DFT results

At the r²SCAN level, β-La2WO6 (P2_12_12_1, no. 19) (300 K) shows a phononic part of the thermal conductivity for heat flow along the crystallographic a axis of 0.94 W m-1 K-1, a lattice thermal conductivity along the b axis of 0.73 W m-1 K-1 and a κ_ph ∥ c of 0.90 W m-1 K-1.
According to r²SCAN, Ge1 Mo1 O6 Sn1 (P4_2nm, no. 102) (600 K) has a phononic part of the thermal conductivity for heat flow along the crystallographic a axis of 5.3 W m-1 K-1, a lattice thermal conductivity along the b axis of 5.3 W m-1 K-1 and a κ_ph ∥ c of 6.0 W m-1 K-1.
At the r²SCAN level, Ba3 Ir1 O6 Y1 (R-3c, no. 167) (600 K) shows a κ_L of 3.0 W m-1 K-1, an isotopically pure lattice thermal conductivity of 3.0 W m-1 K-1, a κ_L at 100 nm grain size of 2.4 W m-1 K-1, a lattice thermal diffusivity of 1.2 mm²/s, an isochoric volumetric heat capacity of 2.45 MJ/(m³ K) and a heat-capacity-weighted anharmonic linewidth-to-frequency ratio in percent of 3.7.
According to r2SCAN+U, Fe3 O8 Rh1 Zn2 (R-3m, no. 166) (600 K) has a κ_L of 9.6 W m-1 K-1, an isotopically pure lattice thermal conductivity of 9.7 W m-1 K-1, a κ_L at 100 nm grain size of 5.6 W m-1 K-1, a lattice thermal diffusivity of 2.7 mm²/s, an isochoric volumetric heat capacity of 3.56 MJ/(m³ K) and a heat-capacity-weighted anharmonic linewidth-to-frequency ratio in percent of 3.1.
At the r2SCAN+rVV10 level, molybdenum sulfide selenide (P-6m2, no. 187) (600 K) shows a phononic part of the thermal conductivity for heat flow along the crystallographic a axis of 34 W m-1 K-1, a lattice thermal conductivity along the b axis of 34 W m-1 K-1 and a κ_ph ∥ c of 0.80 W m-1 K-1.
At the r²SCAN level, niobium dioxide (P2_1/c, no. 14) (600 K) shows a phononic part of the thermal conductivity for heat flow along the crystallographic a axis of 4.5 W m-1 K-1, a lattice thermal conductivity along the b axis of 4.1 W m-1 K-1 and a κ_ph ∥ c of 4.5 W m-1 K-1.
At the r2SCAN+rVV10 level, BaSn2S5 (Pccn) (at 300 K) shows a phononic part of the thermal conductivity for heat flow along the crystallographic a axis of 2.5 W m-1 K-1, a lattice thermal conductivity along the b axis of 1.6 W m-1 K-1 and a κ_ph ∥ c of 0.87 W m-1 K-1.
According to r²SCAN, BaAl2Si2O8 (P21/c) (at 600 K) has a phononic part of the thermal conductivity for heat flow along the crystallographic a axis of 2.3 W m-1 K-1, a lattice thermal conductivity along the b axis of 2.0 W m-1 K-1 and a κ_ph ∥ c of 2.1 W m-1 K-1.